CaWSbO6 (C2/c)
functional: r2SCAN+U
electron m* (∥ a): 1.6 m_0
electron effective mass along the b axis: 3.4 m_0
electron effective mass perpendicular to the ab plane: 29 m_0

SrHgO2 (R-3m, #166)
functional: r²SCAN
me* in the ab plane: 0.96 m_0
electron effective mass along c: 0.36 m_0

KAgCoBr4 (I-4)
functional: r2SCAN+U+rVV10
me* in the ab plane: 18 m_0

CsRbCdBr4 (P2_1/m, #11)
functional: r2SCAN+rVV10
electron effective mass along the b axis: 0.40 m_0
electron effective mass at 15° from the c axis: 0.42 m_0
CB effective mass me* at 15° from the a* direction: 0.47 m_0